We ran r2SCAN+rVV10 on Ba2ScTaSe6 (space group Fm-3m, no. 225) and found that its shear modulus is 32.7 GPa, its modulus of elasticity in tension is 84.1 GPa, its Poisson's ratio is 0.29, its mass density is 5.93 g/cm^3, its bulk modulus (K) is 66.1 GPa and its universal elastic anisotropy (AU) is 0.13.

We ran r2SCAN on YZrAl4 (space group F-43m, no. 216) and found that its shear modulus is 86.2 GPa, its modulus of elasticity in tension is 202 GPa, its Poisson's ratio is 0.17, its mass density is 4.23 g/cm^3, its bulk modulus (K) is 102 GPa and its universal elastic anisotropy (AU) is 0.03.

When brannerite-type MgV2O6 (space group C2/m, no. 12) is calculated with r2SCAN, the shear modulus is 39.2 GPa, the modulus of elasticity in tension is 96.1 GPa, the Poisson's ratio is 0.23, the mass density is 3.65 g/cm^3, the bulk modulus (K) is 30.3 GPa and the universal elastic anisotropy (AU) is 5.0.

When BaNiN3 (space group C2/m) is calculated with r2SCAN, the shear modulus is 12.0 GPa, the modulus of elasticity in tension is 32.5 GPa, the Poisson's ratio is 0.35, the mass density is 4.12 g/cm^3, the bulk modulus (K) is 35.7 GPa and the universal elastic anisotropy (AU) is 1.9.

When Ba2MnUO6 (space group Fm-3m, no. 225) is calculated with r2SCAN+U, the shear modulus is 55.3 GPa, the modulus of elasticity in tension is 143 GPa, the Poisson's ratio is 0.29, the mass density is 7.22 g/cm^3, the bulk modulus (K) is 115 GPa and the universal elastic anisotropy (AU) is 0.04.

We ran r2SCAN on Sr2PdCu3As4 (space group P-4m2) and found that its shear modulus is 34.8 GPa, its modulus of elasticity in tension is 91.8 GPa, its Poisson's ratio is 0.32, its mass density is 6.77 g/cm^3, its bulk modulus (K) is 85.3 GPa and its universal elastic anisotropy (AU) is 0.25.

When La8P3Se5 (space group R-3m) is calculated with r2SCAN+rVV10, the shear modulus is 42.1 GPa, the modulus of elasticity in tension is 106 GPa, the Poisson's ratio is 0.27, the mass density is 5.94 g/cm^3, the bulk modulus (K) is 75.7 GPa and the universal elastic anisotropy (AU) is 1.6.

We ran r2SCAN on NbPd6Ga (space group P4/mmm) and found that its shear modulus is 81.5 GPa, its modulus of elasticity in tension is 214 GPa, its Poisson's ratio is 0.31, its mass density is 11.1 g/cm^3, its bulk modulus (K) is 193 GPa and its universal elastic anisotropy (AU) is 0.33.

We ran r2SCAN on PrPtSn (space group P-62m) and found that its shear modulus is 51.3 GPa, its modulus of elasticity in tension is 133 GPa, its Poisson's ratio is 0.29, its mass density is 10.8 g/cm^3, its bulk modulus (K) is 107 GPa and its universal elastic anisotropy (AU) is 0.13.

We ran r2SCAN+rVV10 on Ba2SrIn2Bi4 (space group C2/m) and found that its shear modulus is 15.1 GPa, its modulus of elasticity in tension is 38.7 GPa, its Poisson's ratio is 0.28, its mass density is 7.33 g/cm^3, its bulk modulus (K) is 28.0 GPa and its universal elastic anisotropy (AU) is 1.5.

We ran r2SCAN on Ba2Pt2InSn3 (space group Cm) and found that its shear modulus is 24.3 GPa, its modulus of elasticity in tension is 63.9 GPa, its Poisson's ratio is 0.31, its mass density is 8.59 g/cm^3, its bulk modulus (K) is 54.6 GPa and its universal elastic anisotropy (AU) is 1.0.

When ordered Ba0.25Sr0.5Ca0.25In (space group R-3m, no. 166) is calculated with r2SCAN, the shear modulus is 16.0 GPa, the modulus of elasticity in tension is 40.7 GPa, the Poisson's ratio is 0.27, the mass density is 5.03 g/cm^3, the bulk modulus (K) is 29.5 GPa and the universal elastic anisotropy (AU) is 1.6.